Compound	Space group	Case	Method	Remark	Result
bare zinc-blende ZnS(110)	-	surface S atom (bonded to 3 Zn, and to Mo of the adsorbate; 0.2 Å below the adsorbate-free surface's top heavy atom) beside intact adsorbed MoO2Cl2, 0.82 nm⁻² coverage	r²SCAN on r²SCAN+rVV10 geometries	-	ground-state QTAIM charge of S -0.91 e; atoms-in-molecules (AIM) charge on S with the core vacancy present and its charge counted -0.60 e
rutile germanium(IV) oxide	P42/mnm	Ru-on-Ge substitution (Ru_Ge), charge +1, spin 3/2, about D2h symmetry, nucleus: O with 2 Ge at 1.89 Å and 1 Ru at 1.94 Å, 1.94 Å from the atom with the most spin, mean of 2 alike	r²SCAN on HSE06 geometries	in a test radical the isotropic part was over 25% off the all-electron value	¹⁷O isotropic hyperfine coupling constant -3.42 MHz; ¹⁷O anisotropic HFCC A_aniso (A∥ = A_iso + 2A_aniso) -4.13 MHz
w-aluminium nitride	-	Ga-Hf pair (Ga_Al–Hf_Al), most favourable atomic arrangement for each defect charge	hybrid DFT (HSE06)	not checked against measurements	ΔE^f (q = -1, EF = Ev, hydrostatic, ΔV/V0 = -1.5%) 327 meV; ΔE^f (q = -1, EF = Ev, hydrostatic, ΔV/V0 = +1.5%) -322 meV; ΔE_form (-2% biaxial strain, (001) plane, q = -1, EF at VBM) 770 meV; ΔE_form (+2% biaxial strain, (001) plane, q = -1, EF at VBM) -826 meV; ΔE_form (-1% strain, uniaxial stress ∥ [100], q = -1, EF at VBM, most stable orientation) 133 meV; ΔE_form (+1% strain, uniaxial stress ∥ [100], q = -1, EF at VBM, most stable orientation) -163 meV
sphalerite-type cadmium(II) telluride	-	F interstitial defect (F_i), using elemental reference phases for the atomic chemical potentials	r²SCAN+rVV10 with HSE06 band edges	a lower state may be missing; not checked against measurements	defect formation energy E^f for a mid-gap Fermi level -2.59 eV; lowest-formation-energy charge state at midgap -1 e
the reactant complex of the gas-phase ligand exchange HfF4 + SiCl(CH3)3 → HfClF3 + SiF(CH3)3	-	singlet	r²SCAN-D4//ωB97X-D3(BJ)	not checked against measurements	ΔH(298 K) relative to separated reactants -42.0 kJ/mol
unsupported 6-cation-layer Hf0.5Zr0.5O2 (101) slab cleaved from the tetragonal P42/nmc phase	-	indexed on a 3.6 × 3.6 × 5.2 Å cell, Hf and Zr in alternate planes, bare, doped with 1 Ce for Hf per 45 Å² cell, dopants in the middle layers	one-shot HSE06 on r²SCAN+rVV10 orbitals and geometries	not checked against measurements	doping energy per Ce atom, fluorite CeO2 source and m-HfO2 sink 0.215 eV per Ce
Si(100)-(2×1) with one NH2 and one H on each dimer (NH2 all on the same side of the row) and adsorbed XeF2	-	intact molecule, surface coverage 0.85 nm^-2	ωB97M-V//r²SCAN+rVV10	not checked against measurements; at best metastable, as a reacted form is lower in r2SCAN+rVV10	adsorption energy, defined as E(adsorbate/surface) − E(surface) − E(free adsorbate) -0.33 eV
Co substitution for Al at the Al-terminated θ-CuAl2(001) ∥ Ta-terminated WC-type TaN(0001) CSL interface	-	energetically preferred site, 1.08 nm² of interface per solute atom, 3:15 surface cells matched at 15°, mismatch strain of 0.1% and -3.7% taken up by TaN	DFT (r2SCAN)	an idealized interface, with no sites tried inside the TaN; a lower, rearranged form isn't counted	distance from the Co solute to the nearest Al atom 2.41 Å; distance from the Co solute to the nearest Cu atom 2.50 Å; q_Bader of the Co solute -1.44 e; Hirshfeld-partitioned magnetic moment of solute Co 1.10 μB; V_Vor(Co solute) 14.0 Å3